Calculated properties

crystal, space group, system, theory, remark, result
Fe5PtPdNi, Amm2, "+1% biaxial strain in the (001) plane, other dimensions held", GGA-PBEsol, -, density of states N(E) averaged over approximately EF ± 0.2 eV 0.889 states/eV per atom; spin polarization ratio near the Fermi energy -53.43 %; maximum local spin moment 2.702 Bohr magnetons; E_strained − E_unstrained 2.930 meV/atom; avg. in-plane stress (+ = tension) 4.065 GPa
Cr3C2, No. 127, -, rSCAN, -, density of states N(E) averaged over approximately EF ± 0.2 eV 0.870 states/eV per atom
SrCoHgGa2, No. 123, -, rSCAN, -, density of states N(E) averaged over approximately EF ± 0.2 eV 0.586 states/eV per atom
YNiAl4Ge2, R-3m, -, WC, -, density of states N(E) averaged over approximately EF ± 0.2 eV 0.207 states/eV per atom
TiCo4Ga3, No. 47, -, GGA-PBEsol, -, density of states N(E) averaged over approximately EF ± 0.2 eV 0.495 states/eV per atom
Sr2Zn3Al5, No. 115, -3% (110) biaxial strain, r²SCAN, doubtful, density of states N(E) averaged over approximately EF ± 0.2 eV 0.321 states/eV per atom
GaAlNBi, Pmn21, +1.2% biaxial strain in the (010) plane, v2-sregTM, -, density of states N(E) averaged over approximately EF ± 0.2 eV 0.305 states/eV per atom
MAX-phase Ta2GaC, -, -2% (0001) biaxial strain, GAM, -, density of states N(E) averaged over approximately EF ± 0.2 eV 0.321 states/eV per atom; E_strained − E_unstrained 15.15 meV/atom; avg. in-plane stress (+ = tension) -8.569 GPa
RuMn2Al3, No. 123, -, r²SCAN, -, density of states N(E) averaged over approximately EF ± 0.2 eV 0.397 states/eV per atom; spin polarization ratio near the Fermi energy -21.64 %; maximum local spin moment 3.157 Bohr magnetons
RhNiAgIn3, No. 38, -, GGA-PBEsol, -, density of states N(E) averaged over approximately EF ± 0.2 eV 0.429 states/eV per atom
Au3Ga3Se4Te2, -, "two-dimensional structure, at the lattice parameters of In3Ga3Se4Te2", LDA, -, density of states N(E) averaged over approximately EF ± 0.2 eV 0.314 states/eV per atom
TiMnPd6, No. 123, -, LDA, -, density of states N(E) averaged over approximately EF ± 0.2 eV 0.708 states/eV per atom; spin polarization ratio near the Fermi energy 25.93 %; GH 87.36 GPa; polycrystalline Young's modulus (Hill) 230.7 GPa; C11 282.9 GPa; C12 179.2 GPa